At the r2SCAN with independent particles and r2SCAN's gap, where absorption reaches 1 per μm level, AsBaInO (Cmc21) (gap: own, wavelength: 589, thickness: 500) (remark: by direct transitions alone, 0.66 eV above the indirect gap) shows a threshold energy hν for an absorption coefficient of 1 per micron of 1.62 eV.
At the r2SCAN with independent particles and HSE06's gap, where absorption reaches 1 per μm level, α-Al2Ca3N4 (remark: by direct transitions alone, 0.29 eV above the indirect gap) shows a threshold energy hν for an absorption coefficient of 1 per micron of 3.72 eV.
At the an independent-particle absorption spectrum (r2SCAN, shifted to HSE06's gap) level, F2O2Sr2 (C2/m) (remark: by direct transitions alone, 0.17 eV above the indirect gap) shows a threshold energy hν for an absorption coefficient of 1 per micron of 5.59 eV.
According to PBE with independent particles and HSE06's gap, where absorption reaches 1 per μm, AgLaOTe (P4/nmm) (gap: HSE06, wavelength: 589, thickness: 500) has a threshold energy hν for an absorption coefficient of 1 per micron of 2.41 eV.
According to r2SCAN+rVV10 with independent particles and HSE06's gap, where absorption reaches 1 per μm, SiSe2 (silicon(IV) selenide) (I-42d) (gap: HSE06, wavelength: 589, thickness: 500) (remark: by direct transitions alone, 0.36 eV above the indirect gap) has a threshold energy hν for an absorption coefficient of 1 per micron of 3.64 eV.
According to r2SCAN with independent particles and HSE06's gap, where absorption reaches 1 per μm, Sr5Hg7Ti12O36 (P-1) has a threshold energy hν for an absorption coefficient of 1 per micron of 3.36 eV.
At the r2SCAN+rVV10 with independent particles and HSE06's gap, where absorption reaches 1 per μm level, ordered MoSe1.5S0.5 (P3m1) (gap: HSE06, wavelength: 589, thickness: 500) (remark: by direct transitions alone, 0.65 eV above the indirect gap) shows a threshold energy hν for an absorption coefficient of 1 per micron of 1.87 eV.
At the r2SCAN+rVV10 with independent particles and r2SCAN+rVV10's gap, where absorption reaches 1 per μm level, SnAsI (P3m1) shows a threshold energy hν for an absorption coefficient of 1 per micron of 1.03 eV.
At the r2SCAN+rVV10 with independent particles and r2SCAN+rVV10's gap, where absorption reaches 1 per μm level, HgKTe3Y (Cmcm) (gap: own, wavelength: 2000, thickness: 500) shows a threshold energy hν for an absorption coefficient of 1 per micron of 1.50 eV.
According to r2SCAN+rVV10 with independent particles and HSE06's gap, where absorption reaches 1 per μm, K2SeTe2 (Immm) (remark: by direct transitions alone, 0.50 eV above the indirect gap) has a threshold energy hν for an absorption coefficient of 1 per micron of 1.55 eV.
According to r2SCAN with independent particles and HSE06's gap, where absorption reaches 1 per μm, BiCdO3 (R3) (gap: HSE06, wavelength: 589, thickness: 500) (remark: by direct transitions alone, 0.33 eV above the indirect gap) has a threshold energy hν for an absorption coefficient of 1 per micron of 1.92 eV.
At the r2SCAN with independent particles and HSE06's gap, where absorption reaches 1 per μm level, KLiSe (P4/nmm) shows a threshold energy hν for an absorption coefficient of 1 per micron of 3.58 eV.
At the r2SCAN with independent particles and HSE06's gap, where absorption reaches 1 per μm level, O9P2Sn4 (I-4) (remark: by direct transitions alone, 0.18 eV above the indirect gap) shows a threshold energy hν for an absorption coefficient of 1 per micron of 3.58 eV.
According to r2SCAN with independent particles and r2SCAN's gap, where absorption reaches 1 per μm, Na2PdTe2 (Cmc21) (gap: own, wavelength: 589, thickness: 500) (remark: by direct transitions alone, 0.53 eV above the indirect gap) has a threshold energy hν for an absorption coefficient of 1 per micron of 1.22 eV.
According to r2SCAN+rVV10 with independent particles and r2SCAN+rVV10's gap, where absorption reaches 1 per μm, beta-InSe (P63/mmc) has a threshold energy hν for an absorption coefficient of 1 per micron of 1.06 eV.
According to an independent-particle absorption spectrum (r2SCAN, shifted to HSE06's gap), ThTi2O6 (thorium titanate) (C2/m) (remark: by direct transitions alone, 0.28 eV above the indirect gap) has a threshold energy hν for an absorption coefficient of 1 per micron of 4.96 eV.